Computed values

## monoclinic zirconium dioxide, F on the O site, charge 0, spin 1/2, on the O site with 3 Zr at a mean 2.09 Å, about C1 symmetry, nucleus: Zr with 7 O at 2.06 to 2.25 Å, 3.41 Å from the atom with the most spin
r2SCAN on HSE06 geometries results
remark: hardly checked against measurements for such a metal; much of the isotropic part may be the PAW potential's error; the isotropic part is numerically unsure by about 3 MHz; the orbital term is left out, and may be large; the isotropic part lacks core polarization; in a test radical the isotropic part was over 25% off the all-electron value
isotropic ⁹¹Zr HFCC: -3.26 MHz